Computed values

CH₃CH₂CH₂CH₃* → CH₃CH₂CH₂CH₂* + H* on the Si/Ti-terminated C54-TiSi₂(131) surface (lattice parameters a < b < c) / RPBE//rev-vdW-DF2 (remark: the barrier may be too low, as DFT didn't follow the whole path) / apparent activation barrier, referenced to the gas-phase reactant 1.16 eV
the reaction N2H4* → 2 NH2* on Ir(211) precovered with 1.6 (EtCp) per nm², 1.82 nm² cell / rev-vdW-DF2 (remark: this method missed its lab check on clean surfaces' barriers; any barrier to entering the layer is left out) / apparent activation barrier, referenced to the gas-phase reactant -1.46 eV
reaction Rh(acac)(cod)* → Rh(acac)* + cod* on Rh(211) precovered with 5.6 Al per nm², 1.78 nm² cell, acac: acetylacetonate, cod: 1,5-cyclooctadiene / RPBE//rev-vdW-DF2 / apparent activation barrier, referenced to the gas-phase reactant 0.35 eV
the reaction AlH(CH3)2* → Al(CH3)2* + H* on Al/Ir-terminated IrAl(110) precovered with 7.8 CH3 per nm², 1.02 nm² cell / rev-vdW-DF2 (remark: this method missed its lab check on clean surfaces' barriers; the surface itself rearranges; the layer rearranges into a higher form than its reference, and a lower one may exist; any barrier to entering the layer is left out) / apparent activation barrier, referenced to the gas-phase reactant 0.32 eV
reaction Ru(CH2CHCH2)2(cod)* → Ru(CH2CHCH2)(cod)* + CH2CHCH2* on Ru(0001) precovered with 7.5 CO per nm², 1.59 nm² cell, cod: 1,5-cyclooctadiene / rev-vdW-DF2 (remark: this method missed its lab check on clean surfaces' barriers; the barrier may be too high, as the path starts above the reactants' lowest state; the saddle has no imaginary mode on a rigid slab; a lower path may have been missed; any barrier to entering the layer is left out; the saddle is mainly another motion than the bond's breaking) / apparent activation barrier, referenced to the gas-phase reactant -0.98 eV
(CH₃)₃CNH₂* → (CH₃)₃CNH* + H* on Mo(110) precovered with 5.3 I/nm², supercell area of 1.12 nm² / rev-vdW-DF2 (remark: this method missed its lab check on clean surfaces' barriers; the layer rearranges into a higher form than its reference, and a lower one may exist; any barrier to entering the layer is left out) / apparent activation barrier, referenced to the gas-phase reactant 0.25 eV
the reaction SiH2Cl2* → SiHCl2* + H* on Si-terminated TaSi2(10-12) precovered with 9.2 Cl per nm², 1.53 nm² cell / r2SCAN+rVV10//rev-vdW-DF2 (remark: the same calculation in rev-vdW-DF2 missed its lab check on clean surfaces' barriers; the layer has a lower arrangement that the search missed; the barrier may be too high, as the path starts above the reactants' lowest state; the surface itself rearranges; counts from the reactant's rearranged layer; the top may be too high, as its layer is in a higher form than the reactant's; may include a further rebuilding of the surface; the layer is metastable) / apparent activation barrier, referenced to the gas-phase reactant 2.15 eV
SiH₄(ads) → SiH₃(ads) + H(ads) on Si-terminated PtSi(011), axes b < a < c, at an Pt precoverage of 17.7 nm⁻², supercell area of 1.58 nm² / r2SCAN+rVV10//rev-vdW-DF2 (remark: the same calculation in rev-vdW-DF2 missed its lab check on clean surfaces' barriers; the saddle has no imaginary mode on a rigid slab) / apparent activation barrier, referenced to the gas-phase reactant -0.29 eV